crystal, symmetry, case, functional, remark, result
RbLiMgF4, "P4/mmm, no. 123", at 8 GPa, PBEsol, -, volume per atom 12.8 Å3/atom
Sc3In2N5, "R-3m, no. 166", -1.2% uniaxial strain along [0001], PBEsol, -, average Poisson strain 0.251 %
PbSnPAs, "R3m, no. 160", -, LDA, -, formation energy per atom 0.08 eV atom⁻¹
WMoGe2Si2, "Amm2, no. 38", -, PBEsol, doubtful: it includes the strain energy of another functional's geometry, formation energy per atom -0.30 eV atom⁻¹
VTaO2Se2, "Cmmm, no. 65", -, BLYP, -, largest local spin magnetic moment μ_spin 1.195 Bohr magnetons
Ba2NbSnO6, "P4/mmm, no. 123", -, MACE-MPA-0 (machine-learned potential), -, K0 108 GPa
Ga3Ge2, "P4/mbm, no. 127", -, r2SCAN, -, formation energy per atom 0.29 eV atom⁻¹
Zr2TiSiO8, "Cmmm, no. 65", -3% uniaxial strain along [100], PBEsol, -, directional harmonic mean hole mass ⟨1/mh*⟩⁻¹ 1.892 m0